First-principles data

We ran PBE0 on GeSc4Te7 [P-3m1] and found that its calculated E_g^dir is 2.461 eV.
We ran DFT (LDA) on vacancy-ordered double perovskite Br6Cs2Sn and found that its volume is 32.1 Å³/atom.
When SrPbTi2O6 [P4/mmm] (+2% biaxial strain in the (001) plane) is calculated with DFT-PBEsol, the electron effective mass is 0.63 m_0.
In experiments on Ge3N4 (γ, spinel, Fd-3m), the shear modulus is 141 GPa (nanoindentation). We ran DFT-r2SCAN on Ge3N4 [I-43d] and found that its Voigt–Reuss–Hill shear modulus is 112.0 GPa, its aggregate Young's modulus Y (VRH) is 284.5 GPa, its elastic modulus C11 is 291.5 GPa, its elastic modulus C12 is 163.9 GPa and its elastic modulus C44 is 163.2 GPa.
We ran DFT-PBEsol on O9ReW2 [P-3m1] and found that its volume is 13.7 Å³/atom.
We ran DFT (LDA) on CuNiO2 [Pmmm] and found that its D(E) averaged from about 0.4 eV below to about 0.4 eV above E_F is 0.618 states/eV per atom and its largest atomic spin magnetic moment is 1.239 μ_B.
When Hg2ZnTe3 [C2] (-0.5% uniaxial strain along [001]) is calculated with DFT-PBEsol, the volume is 28.5 Å³/atom.
We ran GFN1-xTB (tight binding) on MoSSe [P-6m2] (+2% [11-20] uniaxial strain) (remark: doubtful: it relaxed to a cell whose proportions differ from the given one's by over 8%) and found that its electron effective mass is 0.81 m_0.
We ran DFT-PBEsol on F6GaInTl2 [Fm-3m] and found that its E_f is -2.05 eV per atom.
We ran GFN1-xTB (tight binding) on CoNiSi4 [P4/mmm] (+1.5% [100] uniaxial strain) and found that its E(ε) − E(0) is 1.109 meV/atom and its uniaxial tensile stress (negative in compression) is 1.722 GPa.
We ran DFT-PBEsol on AlLaO6SnTi [F-43m] and found that its min. optical phonon freq. at Γ (imag. as negative) is -147.6 cm⁻¹.
When tetragonal ClOY [P4/nmm] is calculated with rev-vdW-DF2, the electron effective mass is 0.54 m_0.
We ran TPSS on C2Hf4N3Ta [R-3m] and found that its D(E) averaged from about 0.2 eV below to about 0.2 eV above E_F is 0.282 states/eV per atom.
When Hg2STe [P4/mmm] is calculated with DFT-PBEsol, the calculated band gap is 0.00 eV.
We ran PBE+D3 on CGePb2 [R3m] and found that its volume is 22.0 Å³/atom.
When FeNiO3 [R32] is calculated with DFT-r2SCAN (remark: doubtful: it includes the strain energy of another functional's geometry), the E_f is -1.34 eV per atom.